Simulation summary

HSEsol gives ordered Sc<sub>0.25</sub>Al<sub>0.75</sub>N (space group Pm-3m, no. 221) a calculated widest DOS gap near the Fermi level E<sub>F</sub> of 3.373 eV and a calculated E<sub>gap</sub> (HOMO-LUMO) of 3.373 eV.